{"compound": "amorphous oxide of In and Zn in the atomic ratio 5:1", "system": "In atom (neighbours O at 2.03, 2.04, 2.11, 2.24 and 2.44 Å; nearest metal In at 3.00 Å; 3.77 Å from the defect) at an O vacancy holding one H (charge 0; as H on metal; the missing O was bonded to 4 In; nearest metals In at 1.8 Å, In at 2.4 Å, In at 2.7 Å, In at 2.7 Å and Zn at 3.4 Å)", "method": "HSE06 on r2SCAN geometries", "remark": "a learned potential made the glass; it may ionize in a larger cell; this form is never the stable one in HSE06", "local s spin magnetization inside the PAW sphere [electrons]": 0.003, "p-electron spin moment of the atom within its PAW sphere [electrons]": 0.006, "spin-up minus spin-down d occupation in the atom's PAW sphere [electrons]": 0.009}
{"compound": "Mg1 Se8 Zn7", "space_group": "F-43m, cubic", "system": "Ge_{Se} center, ordered alloy, 16e site, 4 Zn neighbours at a mean 2.47 Å, pure elements as reservoirs", "method": "rev-vdW-DF2 with HSE06 band edges", "remark": "not checked against measurements", "defect formation energy with E_F halfway between the VBM and CBM [eV]": 3.61, "most stable charge state with the Fermi level at midgap [e]": 0.00}
{"compound": "alpha-aluminum(III) oxide", "system": "Al_{i} center, spin magnetic moments of 0 and 1 μB in charge states -1 and -2, respectively, metastable in charge state -1", "method": "DD-r2SCAN", "remark": "a lower electronic state was found; such values missed their lab check", "vertical photoionization energy for electron emission from charge state -2 [eV]": 3.71, "vertical emission energy for radiative capture of a hole by the defect in charge state -2 [eV]": 6.44}
{"compound": "amorphous In-Ga-Zn oxide (In:Ga:Zn = 1:3:2)", "system": "H atom (of a hydroxyl; nearest O at 0.966 and 2.24 Å; its O has Ga at 2.00 Å (which has 5 O), In at 2.38 Å (6 O)) at interstitial H (charge -1; as a hydroxyl; nearest metals Ga at 2.4 Å, Ga at 2.7 Å, Ga at 2.7 Å, In at 2.7 Å and In at 2.8 Å)", "method": "LAK on r2SCAN geometries", "remark": "such values missed their lab check, which had only other elements; a learned potential made the glass; metals trap two of the electrons, and in HSE06 such forms are almost never as stable as charge +1", "²H QCC (C_Q) [MHz]": 0.299, "asymmetry parameter η of the electric field gradient tensor": 0.03}
{"compound": "orthorhombic antipolar ZrO2 (space group No. 61, Pbca) containing thulium on 18.8% of its cation sites and charge-balancing oxygen vacancies on 4.69% of its O sites", "system": "stress-free, Zr26Tm6O61 SQS supercell, one configuration", "method": "r2SCAN", "remark": "not checked against measurements; a more distorted form of the stress-free antipolar phase is lower", "pseudocubic short-axis length [Å]": 5.137, "intermediate axis length of the pseudocubic unit cell [Å]": 5.144, "longest cell edge in the pseudocubic setting [Å]": 5.249}
{"compound": "clean GaAs(110)", "system": "C atom (bonded to 3 H and N; C-N 1.47 Å; one of 2 alike) of intact adsorbed Sn(NMe2)4, coverage = 0.74/nm2", "method": "r2SCAN+rVV10", "remark": "partly dissociated, with a bond stretched by over 18%", "shortest C-H bond distance [Å]": 1.09, "maximum C–H bond length [Å]": 1.10, "height along the surface normal, measured from the adsorbate-free slab's topmost heavy atom [Å]": 2.0}
{"compound": "amorphous oxide of Ga and Zn in the atomic ratio 1:2", "system": "O atom (bonded to 4 Zn at 1.91 to 2.08 Å), pristine, quenched model 4", "method": "LAK on r2SCAN geometries", "remark": "such values missed their lab check; a learned potential made the glass", "electric quadrupole coupling constant C_Q of the O-17 nucleus [MHz]": -2.29}
{"compound": "hexagonal gallium mononitride", "system": "(Be_{i}–Fe_{Ga}) defect complex, charge 0, Cs symmetry, local vibrational mode: the 3rd highest of 4 found about its light atoms, in a phonon gap", "method": "PBEsol at r2SCAN's lattice", "remark": "its lab check passed, but had no case like this", "harmonic frequency ω [cm⁻¹]": 403}
{"compound": "non-crystalline In–Ga–Zn oxide with [In]:[Ga]:[Zn] = 3:2:1", "system": "Ga atom (bonded to 4 O; to 6 O without the defect; 2.55 Å from the defect) at an O vacancy (charge 0; the missing O was bonded to 1 In, 2 Ga and 1 Zn; nearest metals Ga at 1.8 Å, In at 1.8 Å, Zn at 2.5 Å, Ga at 2.5 Å and Ga at 3.5 Å)", "method": "r2SCAN", "remark": "not checked against measurements; a learned potential made the glass; with the core hole its sign may differ", "Ga 1s binding energy shift without final-state effects, relative to the Ga average in the defect-free film [eV]": 0.53, "change in the atom's initial-state Ga 1s binding energy on introducing the defect [eV]": 0.31}
{"compound": "monoclinic hafnium(IV) oxide", "system": "(N_{i}–Zr_{Hf}) defect complex, charge 0, spin 1/2, about C1 symmetry, nucleus: O with 3 Hf at 2.04 to 2.15 Å, 2.51 Å from the atom with the most spin", "method": "HSE06", "remark": "this charge is never the stable one", "¹⁷O HFC principal value A_ii (lowest in magnitude) [MHz]": -5.87, "¹⁷O HFC principal value A_ii (second largest in magnitude) [MHz]": -6.10, "¹⁷O principal hyperfine coupling constant (largest in magnitude) [MHz]": -32.2, "core spin-polarisation contribution to A_iso(¹⁷O) [MHz]": 7.10}
{"compound": "H2F3⁻-mediated Si–N bond breaking in the Si(NH2)F2-N(SiH3)2 cluster model of silicon nitride in water", "system": "associative pathway, 3 additional explicit waters, etchant concentration 1 mol/L", "method": "ωB97M-V/C-PCM//B3LYP-D4", "remark": "this method missed its lab check", "ΔG of the reactant complex vs. separated reactants (25 °C) [kJ/mol]": 37.0, "relative Gibbs energy of TS1 (Si-F bond forming and H transfer, 25 °C, separated reactants taken as zero) [kJ/mol]": 41.6, "G(first intermediate, adduct) − G(separated reactants) at 25 °C [kJ/mol]": 4.8, "G_rel of intermediate 2 (adduct, 25 °C, reference: reactants at infinite separation) [kJ/mol]": -23.4, "Gibbs energy at 25 °C of the third activated complex (formation of the Si–F bond and transfer of hydrogen) taking the separated reactants as zero [kJ/mol]": -10.4, "G_rel of the 3rd intermediate (adduct, T = 25 °C, zero at isolated reactants) [kJ/mol]": -62.5}
{"compound": "bare InP(110)", "system": "F atom (bonded to In of the surface) of reacted NF3 (split into N (on In and P), 2 × F (on P) and F (on In)), coverage 0.68 per nm²", "method": "HSE06 ΔSCF on r2SCAN+rVV10 geometries", "remark": "its lab check passed, but had no case like this; other products may be lower", "F 1s core-level binding energy (CLBE, from the surface's pre-adsorption vacuum level, aligned to one measured peak) [eV]": 687.55}
{"compound": "non-crystalline In–Ga–Zn oxide with [In]:[Ga]:[Zn] = 2:1:2", "system": "O atom (bonded to 2 In and 2 Zn; 3.38 Å from the defect) at an O vacancy holding two H (charge 0; as two H on metals; the missing O was bonded to 3 In and 1 Zn; nearest metals In at 2.0 Å, Zn at 2.1 Å, In at 2.2 Å, In at 2.3 Å and Zn at 3.6 Å)", "method": "HSE06 on r2SCAN geometries", "remark": "such values missed their lab check; a learned potential made the glass; the sign means little, as η is near 1", "electric quadrupole coupling constant C_Q of the O-17 nucleus [MHz]": 2.28}
{"compound": "amorphous In-Zn oxide (In:Zn = 1:1)", "system": "O atom (bonded to 2 In and 1 Zn at 1.97 to 2.08 Å), defect-free, quenched sample 5", "method": "r2SCAN with semicore states", "remark": "such values missed their lab check; a learned potential made the glass", "electric quadrupole coupling constant C_Q of the O-17 nucleus [MHz]": 2.66}
{"compound": "bilayer of GaSe-type GaInS2 (S-In-Ga-S from the bottom) on HfSe2 midway between AbC AccA and AbC BaaB stacking", "system": "stacking listed bottom to top, anions in uppercase, layers strained to a common in-plane lattice constant", "method": "HSE06-D3(BJ) on r2SCAN+rVV10 geometries", "remark": "not checked against measurements; sensitive to the layer spacing, which this method didn't relax", "energy relative to AbC AccA stacking [meV per unit cell]": 28.55}
{"compound": "short-circuited W(110)/HfO2(001)/W(110) capacitor with a polar Pca2_1 film", "system": "8 cation planes thick, bcc W strained to fit the film, abrupt single-domain model, polarization counted from cubic fluorite, with 1 O removed for each outermost cation at its top interface, at the bottom electrode", "method": "r2SCAN+rVV10", "remark": "this method missed its lab check; includes any change in the interface's bonding", "ferroelectric modulation of the electron barrier height (polarisation away from minus towards the electrode) [eV]": -0.74, "λ_eff [Å]": -0.062}